{"formula": "gas-phase dissociative ionization e⁻ + Ir(C5Me5)(C2H4)2 → Ir(C5Me5)(C2H4)⁺ + C2H4 + 2 e⁻", "xc": "ωB97M-V//ωB97X-D3(BJ)", "remark": "not checked against measurements", "thermochemical reaction threshold ΔE(0 K) [eV]": 8.24}
{"formula": "gas-phase ion-pair formation e⁻ + Rh(hfac)(CO) → Rh(hfac)⁻ + CO⁺ + e⁻", "case": "hfac: hexafluoroacetylacetonato", "xc": "B2GP-PLYP-D3(BJ)//ωB97X-D3(BJ)", "remark": "not checked against measurements", "thermochemical reaction threshold ΔE(0 K) [eV]": 14.86}
{"formula": "gas-phase EI fragmentation pathway RhCl(OH) + e⁻ → Rh(OH) + Cl⁺ + 2e⁻", "xc": "r²SCAN-D4//ωB97X-D3(BJ)", "remark": "not checked against measurements", "thermochemical reaction threshold ΔE(0 K) [eV]": 16.75}
{"formula": "gas-phase dissociative ionization e⁻ + PH2(NHtBu) → PH(NHtBu)⁺ + H + 2 e⁻", "xc": "ωB97M-V//ωB97X-D3(BJ)", "remark": "not checked against measurements", "thermochemical reaction threshold ΔE(0 K) [eV]": 9.76}